First-principles data

formula, space group, case, theory, result
NiOF₃, "C2/m, #12", -1.6% uniaxial strain along [010], r²SCAN, net spin moment 0.40 μ_B/atom
TiNb₁₁, "Immm, #71", at 8 GPa, r²SCAN, volume 17.1 Å³ per atom